Formula & Symmetry & Case & Theory & Remark & Surface formation energy [J m⁻²] \\
\hline
NbTaCP(11$\bar{2}$0) surface & P$\bar{6}$m2 & 4.0-Å-thick slab & PBE & doubtful: the cells may differ in a second way, such as a distortion that only some of them made, so their differences needn't come from the stated change & 0.60 \\